Computed values

Formula	Symmetry	Theory	Remark	top zone-centre optical mode [cm⁻¹]
TiIr4Al5	P4/mmm	MACE-MPA-0 (machine-learned potential)	without LO-TO splitting	383
Ca2MgO3	P-3m1	MACE-MPA-0 (machine-learned potential)	without LO-TO splitting	545
RuCuAl3	I4mm	MACE-MPA-0 (machine-learned potential)	without LO-TO splitting	386
Fe2Pt5Ni3	P4/mmm	EAM (force field)	without LO-TO splitting	242
Y2ScAlO6	R-3	PBEsol	without LO-TO splitting	714
TiAgAl2	I-4m2	EAM (force field)	doubtful: it relaxed to a cell whose proportions differ from the given one's by over 8%; without LO-TO splitting	264
Pb2CdSnTe4	R3m	PBEsol	without LO-TO splitting	129
Au8Ag3Ga2	Cmmm	PBEsol	without LO-TO splitting	206
Hg2ZnS3	Cmc2_1	SevenNet-l3i5 (machine-learned potential)	without LO-TO splitting	282
Na3Sr2CaSb2Bi	Amm2	PBEsol	without LO-TO splitting	206
Hf3TiTe8	R-3m	rev-vdW-DF2	without LO-TO splitting	210
Sc6IrSb2	P-62m	PBEsol	without LO-TO splitting	276
CsHSe	R3m	LDA	doubtful: it relaxed to a cell whose proportions differ from the given one's by over 8%; without LO-TO splitting	2246
CoAl2Si2	C2/m	PET-OMat-S (machine-learned potential)	without LO-TO splitting	420
ZnGePAs	Cc	PET-MAD-S 1.6 (machine-learned potential)	without LO-TO splitting	353
Mg2CdZn2Se5	Imm2	PBEsol	without LO-TO splitting	303
GaAlSeS	P3m1	PET-OMAD-S+D3(BJ) (machine-learned potential)	without LO-TO splitting	433
IrBiP	P2_1/c	PBEsol	without LO-TO splitting	463
Mg2Sn2GeO8	C2/m	MACE-MPA-0 (machine-learned potential)	without LO-TO splitting	692
In3Ga2As3Sb2	Imm2	PET-MAD-S 1.6 (machine-learned potential)	without LO-TO splitting	243
CaMgSb2	Pmmn	PBEsol	without LO-TO splitting	282
In5P2As2Sb	Cm	MACE-MPA-0 (machine-learned potential)	without LO-TO splitting	309
La2AsBi	R-3m	PET-OMat-S (machine-learned potential)	without LO-TO splitting	134
Sr3Pd2As3	Cmcm	PET-MAD-S 1.6 (machine-learned potential)	without LO-TO splitting	223